Calculated properties

WS2–WSe2 alloy (25% WSe2) doped with Ta to 10^20.7 cm⁻³, grown at 1100 °C, anion share 0.6 and a hydrogen partial pressure of 10^−3 bar, with a post-growth anneal at 775 °C; our DFT code (r²SCAN) (remark: hydrogen from H2 or its compound with the anion, whichever gives it the lower chemical potential; in holes, at the solubility limit); log10 of the doping limit per cm³: 20.88
SnS with Na impurities at 10^19.63 cm⁻³, grown at 700 °C under conditions corresponding to 1 on a scale from anion-poor (0) to anion-rich (1); our DFT code (r²SCAN) (remark: in holes, at the solubility limit); log10 of the doping limit per cm³: 20.74
10^19.9 cm⁻³ Al-doped Si after growth at 1200 °C in 10^−3.5 bar of hydrogen followed by an anneal at 400 °C; HSE (25% exact exchange in Si, 33% in Ge) defect energies in mass action (remark: in holes, at the solubility limit); log10 of the doping limit per cm³: 19.73
SnO with K impurities at 10^17 cm⁻³, grown at 400 °C under conditions corresponding to 1 on a scale from anion-poor (0) to anion-rich (1); VASP (PBEsol with hybrid band edges) (remark: in holes, at the solubility limit); log10 of the doping limit per cm³: 17.16
aluminum-doped 4H-SiC with a doping concentration of 10^17.8 cm⁻³, annealed at 1200 °C after growth at 1450 °C, an anion share of 1 and a hydrogen pressure of 10^−1 bar; VASP (PBEsol with hybrid band edges) (remark: hydrogen from H2 or its compound with the anion, whichever gives it the lower chemical potential; in holes, at the solubility limit); log10 of the doping limit per cm³: 16.74
Al-doped 4H-SiC (10^20.2 cm⁻³) grown at 2100 °C with an anion share of 0.8; VASP (PBEsol with hybrid band edges) (remark: in holes, at the solubility limit); log10 of the doping limit per cm³: 17.71
AlSb with Ge impurities at 10^18.7 cm⁻³, grown at 525 °C under conditions corresponding to 0.4 on a scale from anion-poor (0) to anion-rich (1); our DFT code (r²SCAN) (remark: in holes, at the solubility limit); log10 of the doping limit per cm³: 19.22
GaSe with Zn impurities at 10^16.65 cm⁻³, grown at 600 °C under conditions corresponding to 0.8 on a scale from anion-poor (0) to anion-rich (1); VASP (PBEsol with hybrid band edges) (remark: in holes, at the solubility limit); log10 of the doping limit per cm³: 15.26
BP with Be impurities at 10^18 cm⁻³, grown at 1100 °C under conditions corresponding to 0.7 on a scale from anion-poor (0) to anion-rich (1); our DFT code (r²SCAN) (remark: in holes, at the solubility limit); log10 of the doping limit per cm³: 18.62
WS2, doped with 10^20.6 cm⁻³ Nb, grown at 900 °C with anion share 0.8; our DFT code (r²SCAN) (remark: in holes, at the solubility limit); log10 of the doping limit per cm³: 20.74
GaAs, doped with 10^18.55 cm⁻³ Be, grown at 1000 °C with anion share 0.57 and 10^−1 bar of hydrogen, annealed at 550 °C; our DFT code (r²SCAN) (remark: in holes, at the solubility limit); log10 of the doping limit per cm³: 20.85
GaSb, doped with 10^19.95 cm⁻³ Zn, grown at 700 °C with anion share 0.65; our DFT code (r²SCAN) (remark: in holes, at the solubility limit); log10 of the doping limit per cm³: 20.79